Simulation summary

PBEsol+DMFT run on Sc₂CrN₃ in I4/mmm (remark: not the ground state) finished: largest long-lived d-shell local moment in the paramagnetic state = 2.854 μB, highest instantaneous on-site magnetic moment of the d electrons = 3.077 μB
hybrid DFT (HSE06) run on Lu₂SbO₂ in I4/mmm finished: DOS within ~0.2 eV of E_F = 0.099 states/eV per atom